- InAlO3 [R32]: optB88-vdW (remark: doubtful) hole mass (harmonic mean over directions) 1.874 m_e
- Hf3TiO8 [P-43m]: rSCAN computed band gap 3.8 eV
- W2MoReS8 [P3m1], +1.5% shear strain between [1-100] and [0001]: GFN1-xTB (tight binding) (remark: doubtful: it relaxed to a cell whose proportions differ from the given one's by over 8%) computed band gap 0.0 eV
- rock-salt LiH, -2% biaxial strain in the (001) plane: DFT (PBEsol) energy relative to the unstrained cell 2.043 meV/atom, mean in-plane stress, positive in tension -2.178 GPa